Calculated properties

formula & system & method & remark & decimal log of the ratio of uptake rates on TiN(100) and on Si$_{3}$N$_{4}$ at 150 °C & decimal log of the ratio of uptake rates on TiN(100) and on Si$_{3}$N$_{4}$ at 250 °C & decimal log of the ratio of uptake rates on TiN(100) and on Si$_{3}$N$_{4}$ at 350 °C \\
\hline
uncovered TiN(100) vs. amorphous Si$_{3}$N$_{4}$ functionalized with NH$_{2}$ at 4.3/nm² and NH at 4.3/nm² & initial uptake of tricarbonyl(trimethylenemethane)ruthenium after the inhibitor acetic acid (100 Pa; a full layer wherever it stays), partial pressure of the precursor: 10 Pa & transition-state theory on optB88-vdW//r2SCAN+rVV10 (no better than guessing on published processes) & r2SCAN+rVV10 missed its lab check on sticking probabilities; first steps on ideal surfaces, not a film's selectivity; one patch of a glass that a learned potential made; the slab has a lower form; this approach missed its lab check on selectivity; uptake on Si3N4 is rough; uptake on TiN(100) may be too low & -22.5 & -18.6 & -15.9 \\